DFT results

Compound & Symmetry & System & Theory & Remark & Result & experimental value \\
\hline
Sc5In2Al & I4/mmm & neutral vacancy on the Sc sublattice (V_Sc) (next to 2 Al, 4 In and 6 Sc), 32-atom cell & r²SCAN+SOC & - & near-Fermi-level density of states (DOS, window half-width ≈ 0.4 eV) 1.051 states/eV per atom & - \\
Ni3Sn2Sb2 & Cm & (010) surface, 4.0 Å film & r²SCAN+rVV10 & - & theoretical E_gap 0.00 eV & - \\
Hf2TiS6 & - & neutral S antisite on the Hf site (S_Hf) in a sheet, 36-atom cell & mBEEF & doubtful & ionization energy 6.86 eV & - \\
WMo4S10 & Cm & 2D form, 1 layer & rVV10 & - & formation energy per atom -0.87 eV/atom & - \\
Cr2FeRhN & P4/mmm & neutral vacancy on the Cr sublattice (V_Cr), 30-atom cell & DFT (PBEsol) & doubtful & near-Fermi-level density of states (DOS, window half-width ≈ 0.4 eV) 1.114 states/eV per atom; spin polarization near the Fermi level -8.15 %; total magnetic moment per cell 3.145 μB; largest local magnetic moment (spin contribution) 1.371 μB & - \\
zincblende SiGe & - & Rh-on-Si substitution (Rh_Si), 1 in 16 & mBJ & - & theoretical largest Eg near the Fermi energy 0.713 eV; theoretical occupied-unoccupied gap 0.000 eV & Si0.5Ge0.5 (alloy, amorphous): optical gap 1.45 eV (film, hydrogenated a-Si,Ge:H, about 50 at.% Ge, glow discharge, Tauc plot) \\
CuGeO3 & C2/m & - & DFT (r2SCAN) & not the ground state; doubtful & harmonic mean of the directional hole effective masses 2.155 m₀ & - \\
Sc2HfSiO7 & Cm & neutral O vacancy (site 5 of 5), 44-atom cell, from the pure elements & hybrid DFT (HSE06) & - & defect formation energy 6.55 eV & - \\
La3Ru2Sn7 & P2/m & As-on-Sn substitution (As_Sn) (site 2 of 4), 1 in 14 & HSE12s & - & near-Fermi-level density of states (DOS, window half-width ≈ 0.4 eV) 0.504 states/eV per atom & - \\
Fe3Pt2Ni5 & P4/mmm & Co-on-Ni substitution (Co_Ni) (site 2 of 3), 20% Co & PBEsol+DMFT & - & largest paramagnetic-state d-shell local moment at long times 2.400 μB; maximum short-time (τ = 0) d-shell moment 2.692 μB & - \\
In8As3Sb5 & Cm & S-on-As substitution (S_As) (site 2 of 3), 1 in 9 & DFT (PBEsol) & doubtful & ΔE_sub -0.30 eV & - \\
(100)-oriented In2PAs surface & Pmn2_1 & 4.2 Å film & DFT (LDA) & doubtful: it includes the strain energy of another functional's geometry & surface energy σ 0.60 J/m2 & - \\
LaPS & Pnma & Si substituting for P, 1 in 8 & PBEsol+D3 & doubtful & total magnetic moment per cell 0.247 μB; largest local magnetic moment (spin contribution) 0.080 μB & - \\
Rb2OsO2F4 & C2/m & - & DFT (LDA) & doubtful & effective mass of electrons 3.72 m₀ & - \\
Hf3RuPd2 & P4/mmm & - & PET-OMat-S (machine-learned potential) & - & formation energy per atom -0.68 eV/atom & - \\
BaSr3Pd4Te4 & C2 & - & DFT (r2SCAN) & - & harmonic mean of the directional hole effective masses 0.421 m₀; ΔE_mix vs. I41md BaPdTe and I41md SrPdTe 4.976 meV per atom & - \\
CaPdAuGa2 & P4/nmm & (100) surface, 8.4 Å film & hybrid DFT (HSE06) & - & WF 3.82 eV & - \\
(100)-oriented Ag2Ga2SSe3 surface & C2 & 10.9 Å film & rev-vdW-DF2 & doubtful: it includes the strain energy of another functional's geometry & surface energy σ 0.73 J/m2 & - \\
HfSn2S2Te4 & Cm & - & rev-vdW-DF2 & - & mean Te–neighbor distance (3 nearest neighbors) 3.008 Å & - \\
L12 Pt3Sn & Pm-3m & Ge substituting for Pt, 1 in 24 & hybrid DFT (HSE06) & - & ΔE_sub 1.75 eV & - \\
Fe6In2SnPb3 & Imm2 & - & PET-OMat-S (machine-learned potential) & not the ground state & transverse sound velocity vt of the polycrystalline aggregate 2.115 km/s; Debye temperature derived from elastic moduli 261.0 K & - \\
Ta2Pd4Ag3 & C2/m & - & DFT (PBEsol) & - & mean Ag–neighbor distance (12 nearest neighbors) 2.809 Å & - \\
Ti2Co3Al & Cmmm & (100) surface, 6.2 Å film & DFT (r2SCAN) & doubtful & near-Fermi-level density of states (DOS, window half-width ≈ 0.2 eV) 0.664 states/eV per atom; spin polarization near the Fermi level 2.38 %; largest local magnetic moment (spin contribution) 1.290 μB & - \\
Ti11PbAl4O2 & Pm & far pair & DFT (r2SCAN) & - & energy of the pair relative to the two isolated defects -0.424 eV & - \\